* vacuum-separated ZrO2 (010) slab containing 6 cation planes and constructed from the non-centrosymmetric orthorhombic structure (space group Pca2_1), c-polar, 2×1 surface cell (54 Å²), clean faces, 2 Gd_Zr + 1 V_O, in the middle of the film: LDA on r2SCAN+rVV10 geometries (remark: not checked against measurements; the doped film is only metastable; includes a rearrangement of a face) doping reaction energy (reactant: bixbyite Gd2O3, by-product: monoclinic ZrO2) -0.285 eV per Gd, unsigned change in vacuum-level step relative to the undoped film 0.08 eV
* vacuum-separated Hf0.5Zr0.5O2 (010) slab containing 6 cation planes and constructed from the non-centrosymmetric orthorhombic structure (space group Pca2_1), polar axis c, Hf and Zr in alternate planes, 2×1 cell, bare, doped with 2 Gd for Hf and 1 O vacancy per 53 Å² cell, dopants in the second cation layer: r2SCAN on r2SCAN+rVV10 geometries (remark: not checked against measurements; includes a move of the O vacancy to the surface) doping reaction energy (reactant: bixbyite Gd2O3, by-product: monoclinic HfO2) -0.079 eV per Gd, change in vacuum-level offset upon doping (face nearer the dopants minus far face) -0.81 eV
* a free-standing (111) film of 6 cation layers cut from polar orthorhombic (Pca21) HfO2, polar axis c, with 1 × (OH⁻ added on the positive face and H⁺ added on the negative face), doped with 2 Gd for Hf and 1 O vacancy per 45 Å² cell, dopants in the outermost cation layer at the polarization's positive face: LDA on r2SCAN+rVV10 geometries (remark: not checked against measurements; includes a lasting rearrangement of the host) doping reaction energy (reactant: bixbyite Gd2O3, by-product: monoclinic HfO2) -1.028 eV per Gd